First-principles data

With ωB97M-V/SMD//B3LYP-D4 with no outer waters, we obtain for [Cd(C₂H₄O₇P₂)(H₂O)₄]2- in aqueous media (distorted octahedral, singlet, ligand bound by 2 phosphoryl O, protonated at alcohol O; ligand, in any protonation state: 1-hydroxyethane-1,1-diphosphonate) a q_IAO(Cd) of 1.57 e, an intrinsic atomic orbital charge on the 1-hydroxyethane-1,1-diphosphonate ligand of -3.52 e, a mean IAO fragment charge per aquo ligand of -0.01 e and a net atomic charge of the most positive H from IAO population analysis of 0.431 e.
With r2SCAN+rVV10, we obtain for the reaction Ru(dmbd)(CO)3 → Ru(dmbd)(CO)2* + CO* (Ru(dmbd)(CO)3 = tricarbonyl(2,3-dimethylbutadiene)ruthenium) at a full inhibitor layer of butanal (bound by butanal → C4H7O* + ½ H2; 3.8 per nm²), less one molecule per cell, on bare ruthenium(0001) (lateral cell area: 1.57 nm²) (remark: not checked against measurements; a higher saddle may lie on the way; an unconfirmed saddle; the inhibitors move aside, over an unknown barrier) an E_TS relative to the separated reactants of -3.02 eV.